Calculated properties

* 4H-silicon carbide [P6₃mc], substitutional magnesium on the silicon site adjacent to substitutional boron on the carbon site, on the quasi-cubic site of C and the quasi-cubic site of Si, net spin 1 μB at charge -2 and 0 μB at charge -3: DFT (r2SCAN) (remark: the pair isn't bound at some charges; one charge would lose its carrier to a band; such values missed their lab check) emission linewidth at 0 K for hole capture by the -3 charge state 0.39 eV